At the DD-PBE0 on HSE06 geometries level, Ge on La's site next to Y on La's site in hexagonal La2O3 in P-3m1 (charge 0, spin 1/2, about Cs symmetry, nucleus: La with 7 O at 2.38 to 2.72 Å, 3.91 Å from the atom with the most spin, mean of 2 alike) (remark: this charge is never the stable one; the isotropic part lacks core polarization) shows an isotropic ¹³⁹La hyperfine coupling a of 8.24 MHz and an axial ¹³⁹La hyperfine coupling b (A∥ = a + 2b) of 1.15 MHz.